Computed values

r²SCAN predicts that Fe6Ga3Al2V in Immm (remark: doubtful: it relaxed to a cell whose proportions differ from the given one's by over 8%) has an average volume per atom of 12.7 Å^3/atom. PET-OMAD-S (machine-learned potential) gives V3NbRu2 in P4/mmm an average volume per atom of 13.7 Å^3/atom.